Compound	Symmetry	Method	Width of the hyperbolic range of photon energy [eV]	Chroma C*	Lightness L*	Redness a*	Yellowness b*	Least plasma energy over polarisations [eV]
Nb2Se	C2/m, monoclinic	r2SCAN meta-GGA	0.00	3	77	0.00	3	2.14
In6HgCa	Fm-3m, cubic	r2SCAN meta-GGA	0.00	3	94	-1	3	7.08